{"compound": "rhombohedral Al₃TiO₆", "space_group": "R3", "method": "BLYP", "remark": "doubtful", "electronic density of states near the Fermi level (within about 0.4 eV) [states/eV per atom]": 0.317, "DOS spin polarization near EF [%]": 99.13}
{"compound": "ZrTiSe4", "system": "sheet, under +0.5% of biaxial strain in its plane", "method": "GFN1-xTB (tight binding)", "electronic density of states near the Fermi level (within about 0.4 eV) [states/eV per atom]": 0.876}